encounter complex in the gas-phase protolytic reaction of BCl3 with N2H4 yielding BCl2NHNH2 and HCl, S = 0 by ωB97X-D3(BJ) -> interatomic distance R(B-Cl) for the bond cleaved during the reaction 1.83 Å, Mayer bond order (MBO) of the B–Cl bond cleaved during the reaction 1.15, interatomic distance R(H-N) for the bond cleaved during the reaction 1.02 Å, Mayer bond order (MBO) of the H–N bond cleaved during the reaction 0.97, B-N internuclear distance for the bond formed in going from reactants to products 1.61 Å, Mayer bond order (MBO) of the B–N bond created during the reaction 0.89